Calculations on the aqueous cleavage of the Sc-O bond of ScF2(H2O)-OSc(OH)2(H2O) (a cluster model of Sc2O3) by water (3 further explicit waters, in pure water, hydrolysis) with r2SCAN-D4/SMD//B3LYP-D4 (remark: this method missed its lab check; the metal has fewer neighbors than in many solids, so may react far more easily than its film; the metal may hold too few waters; ωB97M-V's barriers on metals are below measured ones; forms with a further bridge, which can be much lower, were left out) yield a Gibbs energy barrier at 25 °C (largest rise from the reactants or any minimum reached first) of 49.4 kJ/mol and a log10 of the Eyring rate per bond in s⁻¹ (25 °C, in pure water) of 4.1.
Calculations on a Ga atom (bonded to 4 O; 3.69 Å from the defect) at an O vacancy holding one H (charge +1; as H on metal; the missing O was bonded to 2 In and 1 Ga; nearest metals Ga at 1.9 Å, In at 2.1 Å, In at 2.5 Å, Ga at 3.5 Å and In at 3.5 Å) in amorphous InGaZnO4 generated with a cooling rate of 270 K/ps with r2SCAN (remark: such values missed their lab check; a learned potential made the glass) yield a quadrupole coupling C_Q of ⁷¹Ga of 30.3 MHz and a field-gradient asymmetry η of 0.33.
With r2SCAN+rVV10, we obtain for perovskite-type SrTiO3 in which lanthanum replaces 1 of the strontium atoms and aluminum replaces 1 of the titanium atoms in 8 formula units (single quasirandom supercell with P1 symmetry at zero stress) (remark: not checked against measurements) a mean bond length of Sr of 2.726 Å, a shortest bond of Sr of 2.582 Å, an effective coordination number of Sr of 11.4, a largest displacement of Sr from its ideal site of 0.07 Å, a mean bond length of La of 2.667 Å and a shortest bond of La of 2.555 Å.
With RPBE, we obtain for V_Ti-mediated Cr_Ti diffusion in C54 titanium disilicide (path: the lowest for long-range travel along one line) (remark: a rival form or path lies close; not checked against measurements) a lowest principal value of the saddle's elastic dipole less the ground state's orientation average (positive if it expands the crystal) of -1.5 eV, a middle principal value of the saddle's elastic dipole less the ground state's orientation average (positive if it expands the crystal) of 9.4 eV and a highest principal value of the saddle's elastic dipole less the ground state's orientation average (positive if it expands the crystal) of 16.8 eV.
Calculations on the aqueous cleavage of the Zn-O bond of Zn(OH)(H2O)2-OZn(OH)(H2O)2 (a cluster model of an oxide of In, Ga, Zn or Sn, such as IGZO or ITO) by oxalic acid (plus 3 explicit H2O, etchant conc. 1 M, route beginning with attachment of the incoming group to the metal) with ωB97M-V/SMD//B3LYP-D4 (remark: this method missed its lab check; includes the metal's uptake of water; the metal may hold too few waters; forms with a further bridge, which can be much lower, were left out) yield a Gibbs energy of the product complex relative to the separated reactants (25 °C) of -93.1 kJ/mol.
Calculations on the reaction O-H* + Hf(OiPr)4 → O-Hf(OiPr)3* + iPrOH (Hf(OiPr)4 = tetraisopropoxohafnium) at a full inhibitor layer of (dimethylamino)trimethylsilane (bound by SiMe3(NMe2) + H* → SiC3H9* + C2H7N; 2.8 per nm²), less one molecule per cell, on a-SiO2 (4.1 OH/nm²) (1.45 nm² surface unit cell) with ωB97M-V//r2SCAN+rVV10 (remark: not checked against measurements; from a constrained structure, not a true saddle; one patch of a glass that a learned potential made; the slab has a lower form) yield a transition-state energy (relative to the separated reactants) of -0.86 eV and a shift of the transition-state energy by the inhibitor (inhibited less uninhibited surface, each at its best site) of 0.40 eV.
With r2SCAN-D4/SMD//B3LYP-D4 with 12 explicit outer waters, we obtain for the ionization of aqueous C4H6O4 to C4H5O4⁻ and H⁺ (ligand, in any protonation state: succinate) (remark: the method's mean absolute error on like measurements is 2.0 log units) a pKa at 25 °C of 3.8.
Calculations on the reaction N-H* + HfI4 → N-HfI3* + HI on AlN(0001) with 75% of the surface Al atoms bearing NH2 and 25% bearing NH3 (at a gas pressure of 10 Pa, in a 1.00 nm² simulation cell) with transition-state theory on rev-vdW-DF2//r2SCAN+rVV10 (remark: this method missed its lab check on sticking probabilities; the adsorbed by-product has given its proton to another atom; the polar slab has an unscreened field) yield a log10 of the net rate per site in s⁻¹, ignoring competing reactions (150 °C) of 4.0, a log10 of the net rate per site in s⁻¹, ignoring competing reactions (250 °C) of 3.9, a log10 of the net rate per site in s⁻¹, ignoring competing reactions (350 °C) of 3.8 and a log10 of the net rate per site in s⁻¹, ignoring competing reactions (450 °C) of 3.2.
Calculations on the gas-phase dissociative ionization e⁻ + NbEtCl4 → NbCl4⁺ + C2H5 + 2 e⁻ with PBE0-D3(BJ)//ωB97X-D3(BJ) (remark: not checked against measurements) yield a thermochemical threshold energy at 0 K of 9.28 eV.
Calculations on one impact of a neutral 15 eV He atom on clean (100) surface of tungsten (normally incident, aimed 0.55 Å from a top-layer W atom and 1.49 Å from one 1.5 Å deep, substrate temperature 0 K, depths relative to the highest substrate atom, negative above it) with r2SCAN molecular dynamics (remark: one trajectory, not a mean) yield a gain in potential energy (at 74.6 fs) of 0.64 eV.
With r2SCAN+rVV10, we obtain for the reaction O-H* + O-Hf(NEtMe)3* → (O)2Hf(NEtMe)2* + HNEtMe (later ligand exchange; following O-H* + Hf(NEtMe)4 → O-Hf(NEtMe)3* + HNEtMe; the grafted Hf is bonded to two O of the surface) on hydroxylated m-HfO2(-111), OH_t = 2.3 nm⁻² and OH_br = 2.3 nm⁻² (t = terminal, br = bridging) (surface cell area 1.31 nm²) a H-N distance at the transition state (a bond that the reaction forms) of 1.37 Å, a O-H distance at the transition state (a bond that the reaction breaks) of 1.18 Å, a Hf-N distance at the transition state (a bond that the reaction breaks, shorter of two) of 2.20 Å, a Hf-N distance at the transition state (a bond that the reaction breaks, longer of two) of 3.64 Å and a lower bound on the transition state's imaginary frequency of 826 cm-1.
With ωB97M-V//ωB97X-D3(BJ), we obtain for the gas-phase dissociation Nb(OEt)⁺ → Nb + OEt⁺ (rearranged) (remark: not checked against measurements) a dissociation energy at 0 K of 4.42 eV.
Calculations on amorphous Ga2O3 with one O atom replaced by N (in place of an O atom that had three Ga nearest neighbors at 1.82, 1.91 and 1.95 Å) with r2SCAN (remark: a learned potential made the glass; not checked against measurements, and a related check on crystals missed; the RPA puts such levels lower in energy; one site in one model) yield a transition level below conduction band (+1/-1) of 1.10 eV.
With optB86b-vdW on r2SCAN geometries, we obtain for the Si interstitial (Si_i) in hexagonal AlCTi2 (P63/mmc) (remark: not checked against measurements) a solution energy (against bulk Si) of 0.08 eV.
With ωB97M-V//ωB97X-D3(BJ), we obtain for gaseous Sb(OEt)2 (name: diethoxoantimony) a Sb 5p share of the orbital emptied by vertical ionization of 82 %, a O 2p share of the orbital emptied by vertical ionization of 13 % and a root-mean-square radius of the orbital emptied by vertical ionization of 1.8 Å.
Calculations on CHOH on the (111) surface of rhodium with optB88-vdW//rev-vdW-DF2 (remark: the same calculation in rev-vdW-DF2 missed its lab check) yield a formation energy (against CH4(g), H2O(g) and H2(g)) of 1.21 eV.